Calculated properties

Zr$_5$HfC$_4$ in C2/m, monoclinic by PBEsol → ΔH$_f$ -0.8 eV atom⁻¹
RuAg$_2$Br$_6$ in R$\bar{3}$, rhombohedral by r2SCAN+D3(BJ) → net magnetic moment μ 0.2 μB per atom